[GGA-PBE] ordered Ge0.5Sn0.5I2, isolated sheet: valence band maximum below the vacuum level = 5.8 eV
[r²SCAN] NiZnSe2 in R-3m, -0.8% biaxial strain in the (0001) plane: calculated band gap = 0.0 eV